Simulation summary

| Compound | Symmetry | System | measured | Functional | Result |
|---|---|---|---|---|---|
| MnNiP | P-62m | Se substituting for P (next to 6 Mn and 3 Ni), 1 in 9 | - | DFT-PBE | lattice constant a 5.904 Å; lattice constant c 3.483 Å; mean distance from the doped site to its 9 nearest neighbours 2.505 Å; change in volume per atom 2.306 % |
| Bi5SbSeTe8 | P1 | - | - | PBE+D3(BJ) | lattice constant a 4.342 Å; lattice constant b 10.35 Å; lattice constant c 11.47 Å |
| CaGa4O7 | C2/c | - | - | DFT-PBE | lattice constant a 13.27 Å; lattice constant b 9.223 Å; lattice constant c 5.681 Å |
| Co (cobalt) | Fm-3m | - | a = 3.55 Å (β, fcc), density 8.8 g/cm³ (fcc, 298 K) | DFT-PBEsol | lattice constant a 3.476 Å; density 9.319 g/cm³; mean distance to the nearest neighbour 2.458 Å; shortest distance between two atoms 2.458 Å |
| In2Ga2AlP5 | Cm | - | - | DFT-PBEsol | lattice constant a 6.877 Å; lattice constant b 3.971 Å; lattice constant c 16.44 Å |
| γ-Si3N4 | Fd-3m | B substituting for Si (6-fold site), 1 in 12 | - | DFT-PBE | lattice constant a 7.793 Å; mean distance from the doped site to its 6 nearest neighbours 1.973 Å; change in volume per atom 0.178 % |
| WMoSe2Te2 | P3m1 | - | - | PBE+D3(BJ) | lattice constant a 3.387 Å; lattice constant c 13.20 Å |
| Sr2GaAl2Ge | Pmm2 | - | - | DFT-PBEsol | lattice constant a 4.348 Å; lattice constant b 4.703 Å; lattice constant c 7.509 Å |
| WTeS | C2/m | - | - | PBE+D3(BJ) | lattice constant a 26.93 Å; lattice constant b 3.317 Å; lattice constant c 5.669 Å; density 9.073 g/cm³; mean distance to the nearest neighbour 2.502 Å; β of the conventional cell 96.77 ° |
| TaWO4 | P-6m2 | antimony substituting for tantalum (Sb_{Ta}), 1/4 substitution | - | rVV10 | lattice constant a 2.972 Å; lattice constant c 9.807 Å; mean distance from the doped site to its 6 nearest neighbours 2.318 Å; change in volume per atom 2.868 % |
| Rh (rhodium) | Fm-3m | substitutional silver impurity (Ag_{Rh}), 1/27 substitution | - | DFT-PBEsol | lattice constant a 3.790 Å; mean distance from the doped site to its 12 nearest neighbours 2.713 Å; change in volume per atom 0.789 % |
| wurtzite CdS | P63mc | In substituting for Cd, 1 in 18 | - | DFT-r2SCAN | lattice constant a 4.175 Å; lattice constant c 6.797 Å; mean distance from the doped site to its 4 nearest neighbours 2.535 Å; change in volume per atom 1.008 % |
| TaW2CN2 | Cm | P substituting for N (next to 3 Ta and 3 W), 8.33% P | - | DFT-PBE | lattice constant a 7.698 Å; lattice constant b 2.947 Å; lattice constant c 5.870 Å; mean distance from the doped site to its 6 nearest neighbours 2.335 Å; change in volume per atom 2.545 % |
| WTiGe2 | Pmm2 | gallium substituting for germanium (Ga_{Ge}) (next to 6 Ge, 2 Ti and 4 W), Ga doping level: 12.5% | - | DFT-r2SCAN | lattice constant a 3.109 Å; lattice constant b 4.116 Å; lattice constant c 4.890 Å; mean distance from the doped site to its 12 nearest neighbours 2.817 Å; change in volume per atom -0.115 % |
| TiVC2 | P4/mmm | manganese substituting for titanium (Mn_{Ti}), 1/8 substitution | - | DFT-PBEsol | lattice constant a 2.962 Å; lattice constant c 4.179 Å; mean distance from the doped site to its 6 nearest neighbours 2.053 Å; change in volume per atom -1.144 % |
| hexagonal chromium disilicide | - | phosphorus substituting for silicon (P_{Si}), 1/18 substitution | - | DFT-r2SCAN | lattice constant a 4.366 Å; lattice constant c 6.324 Å; mean distance from the doped site to its 10 nearest neighbours 2.482 Å; change in volume per atom 0.133 % |